{"formula": "UCuGa", "sg": "P63/mmc", "case": "(0001) surface, ending in half a plane of U over CuGa", "xc": "r2SCAN", "outer atoms move out from slab middle (U) [Å]": 0.02}